According to r2SCAN fit to orders, Monte Carlo, LiNbO3-type MnSnO$_3$ (transition: Néel) has a Néel point from a spin-model fit to magnetic orders of 82 K.

According to r2SCAN+U+rVV10 fit to orders, Monte Carlo, Fe(OH)$_2$ [P$\bar{3}$m1, no. 164] (transition: Néel) has a Néel point from a spin-model fit to magnetic orders of 20 K. When it is measured, the Néel temperature is 34 K.

At the r2SCAN fit to orders, Monte Carlo level, Cr$_2$SiO$_4$ [Fddd, no. 70] (transition: Néel) (remark: from a doubtful fit) shows a Néel point from a spin-model fit to magnetic orders of 175 K.